Calculated properties

the gas-phase dissociative ionization e⁻ + BaMe → Ba⁺ + CH3 + 2 e⁻
functional: PBE0-D3(BJ)//ωB97X-D3(BJ)
remark: not checked against measurements
thermochemical onset at 0 K: 7.05 eV

Br-atom loss on electron ionization of gaseous BOBr (products: BO⁺ + Br + 2 e⁻)
functional: PBE0-D3(BJ)//ωB97X-D3(BJ)
remark: not checked against measurements
thermochemical onset at 0 K: 17.64 eV

gas-phase dissociative ionization e⁻ + W(O)Me2 → WMe2 + O⁺ + 2 e⁻
functional: r2SCAN-D4//ωB97X-D3(BJ)
remark: not checked against measurements; a ground state's spin is unsure
thermochemical onset at 0 K: 21.42 eV

the gas-phase dissociative electron attachment e⁻ + RuI(CO)4 → RuI(CO)3⁻ + CO
functional: ωB97M-V//ωB97X-D3(BJ)
remark: not checked against measurements
thermochemical onset at 0 K: -1.67 eV

H-atom loss on electron ionization of gaseous GeH3(NCO) (products: GeH2(NCO)⁺ + H + 2 e⁻)
functional: CCSD(T)//ωB97X-D3(BJ)
remark: not checked against measurements
thermochemical onset at 0 K: 11.35 eV

EI fragmentation NiI(NH2) + e⁻ → [NH2]⁺ + NiI + 2e⁻ (gas phase)
functional: ωB97M-V//ωB97X-D3(BJ)
remark: not checked against measurements
thermochemical onset at 0 K: 13.90 eV

the gas-phase dissociative electron attachment e⁻ + Me-amd → CH3NCNCH3⁻ + CH3, parent molecule: the neutral radical of the N,N'-dimethylacetamidinato ligand
functional: CCSD(T)//ωB97X-D3(BJ)
remark: not checked against measurements
thermochemical onset at 0 K: 1.64 eV

EI fragmentation Sn(SH)3 + e⁻ → [SH]⁺ + Sn(SH)2 + 2e⁻ (gas phase)
functional: PBE0-D3(BJ)//ωB97X-D3(BJ)
remark: not checked against measurements
thermochemical onset at 0 K: 11.69 eV

reaction WCl3Br2(g) + e⁻ → WCl3Br(g) + Br⁻(g)
functional: B2GP-PLYP-D3(BJ)//ωB97X-D3(BJ)
remark: not checked against measurements
thermochemical onset at 0 K: -0.93 eV

gas-phase reaction e + SiH2ClBr → SiH2Cl + Br⁺ + 2e
functional: CCSD(T)//ωB97X-D3(BJ)
remark: not checked against measurements
thermochemical onset at 0 K: 15.63 eV

gas-phase dissociative ionization e⁻ + RhH(chd) → Rh(chd) + H⁺ + 2 e⁻, chd: 1,3-cyclohexadiene
functional: PBE0-D3(BJ)//ωB97X-D3(BJ)
remark: not checked against measurements
thermochemical onset at 0 K: 16.55 eV

gas-phase dissociative ionization e⁻ + CuCl(C2Me2) → Cu(C2Me2)⁺ + Cl + 2 e⁻, C2Me2: 2-butyne
functional: ωB97M-V//ωB97X-D3(BJ)
remark: not checked against measurements
thermochemical onset at 0 K: 10.66 eV